1. gaseous SiH(OH)⁻, doublet, anion of: hydrido(hydroxo)silicon: ωB97X-D3(BJ) harmonic vibrational frequency of mode 1 of 6 (ascending order) 342 cm^-1, harmonic vibrational frequency of mode 2 of 6 (ascending order) 678 cm^-1, harmonic vibrational frequency of mode 3 of 6 (ascending order) 754 cm^-1, harmonic vibrational frequency of mode 4 of 6 (ascending order) 963 cm^-1, harmonic vibrational frequency of mode 5 of 6 (ascending order) 1898 cm^-1, harmonic vibrational frequency of mode 6 of 6 (ascending order) 3911 cm^-1
2. uncovered (0001) face of ruthenium, surface Ru atom (bonded to 9 Ru, and to O of the adsorbate; 0.1 Å above the adsorbate-free surface's top heavy atom; one of 2 alike) beside intact adsorbed MoO2Cl2, adsorption density 0.99 nm⁻²: r2SCAN ΔSCF on r2SCAN+rVV10 geometries (remark: its lab check passed, but had no case like this; partly dissociated, with a bond stretched by over 18%; at best metastable, as a reacted form is lower) Ru 3d5/2 core-level binding energy (CLBE, Fermi-level reference, aligned to one measured peak) 279.91 eV, ΔBE(Ru 3d5/2) vs. the substrate peak -0.09 eV, initial-state contribution to the substrate-referenced ruthenium 3d5/2 binding-energy shift -0.03 eV, final-state component of the Ru 3d5/2 CLS (referenced to the substrate line) -0.06 eV
3. reaction LaCl3(C2H4)(g) + e⁻ → LaCl2(C2H4)⁺(g) + Cl⁻(g) + e⁻: ωB97M-V//ωB97X-D3(BJ) (remark: not checked against measurements) thermochemical threshold at 0 K 7.34 eV
4. dissociation of SiH2FBr into SiHFBr and H in the gas phase: r2SCAN-D4//ωB97X-D3(BJ) (remark: not checked against measurements) bond dissociation energy (BDE) at 0 K 3.73 eV
5. (111)-oriented CoSi2 with a bare surface ending in the atomic planes Si, Co, Si, surface Co atom (bonded to 7 Si, and to Mo of the adsorbate; 0.6 Å below the adsorbate-free surface's top heavy atom) beside reacted Mo(CO)6 (split into C5MoO5 (on Co and Si) and CO (on Co)), adsorption density 0.91 nm⁻²: RPBE ΔSCF on r2SCAN+rVV10 geometries (remark: its lab check passed, but had no case like this; its calibration, in a metal, may not carry over; other products may be lower) Co 2p3/2 core-level binding energy (CLBE, Fermi-level reference, aligned to one measured peak) 778.42 eV
6. Te interstitial within a freestanding 2H-MoTe2 monolayer: dielectric-dependent range-separated hybrid r2SCAN (remark: the defect holds the carrier little better than the perfect sheet does; the same atoms are lower as another defect; an unsure charge correction; such values missed their lab check) transition level ε(-1/-2) measured from the VBM 2.13 eV, transition level ε(-1/-2) measured down from the CBM -0.23 eV, vacuum-referenced (-1/-2) charge transition level -3.27 eV
7. beta-Ga2O3, lithium on the gallium site, at the Ga site with 4 O neighbors (average distance 1.84 Å), spin moment 1 μB in the -1 charge state and 0 μB in the -2 charge state, with the -2 charge state in a metastable structure: r²SCAN (remark: the host also self-traps holes; such energies were too low in their lab check) vertical emission energy for recombination of a valence band hole with the defect in charge state -2 0.44 eV, vertical excitation energy from the VBM to the defect level, initial charge state -1 1.74 eV
8. splitting of surface-bound C2H4 into 2 surface-bound CH2 fragments on silicon-terminated NiSi2(111): rev-vdW-DF2 (remark: not checked against measurements) surface reaction energy ΔE, each adsorbate in its own cell 0.92 eV
9. theta-phase CuAl2, (112)[1-10] symmetric tilt GB, Co on Cu site, 1 solute atom per 0.83 nm²: RPBE (remark: not checked against measurements; the fracture surfaces are metastable) Δ(2γ_int) per solute atom in the Rice-Wang model, solute in the as-cleaved position (negative = embrittling) 0.72 eV
10. amorphous InGaO_x (In/Ga = 1/1), O atom (bonded to 3 In and 1 Ga; 3.60 Å from the defect) at an O vacancy (charge 0; the missing O was bonded to 2 In and 1 Ga; nearest metals In at 1.8 Å, In at 2.3 Å, Ga at 3.0 Å, Ga at 3.1 Å and Ga at 3.3 Å): HSE06 on r2SCAN geometries (remark: such values missed their lab check; a learned potential made the glass) C_Q(¹⁷O) 3.36 MHz
11. a vacancy of Al paired with O in place of N at the 180° domain wall on (10-10) in wurtzite AlN, the zigzag inversion boundary IDB*, charge -2, defect at (0.333, 0.667, 0) and (0.333, 0.667, -0.5) of the non-polar parent's cell, one defect per 93 Å² of wall, wall moving held flat: r2SCAN on r2SCAN+rVV10 geometries (remark: not checked against measurements; the defect partly reverses its neighbours; uncorrected for its images' field, which can attract the wall) Ea for the wall step through the defect, easier direction 1.815 eV, ΔE‡ of the domain-wall step through the defect, harder direction 2.285 eV, overall migration barrier of the domain wall past the defect in the easier direction 3.454 eV, overall activation energy for the domain wall to cross the defect, harder direction 4.285 eV
12. Si3Ge in the P-4m2 structure with 3.12% substitution of Ge by Sb (3.8×10²⁰ cm⁻³), ordered alloy, periodic dopants in charge state q = 0, undoped lattice parameters from r2SCAN, w/o SOC: r²SCAN (remark: not checked against measurements) Fermi energy measured from the bottom of the conduction band for rigid filling of the undoped host bands with as many electrons 0.299 eV, density of states at the Fermi energy for a rigid-band model of the pristine host with equal electron density 3.1e+21 per eV per cm³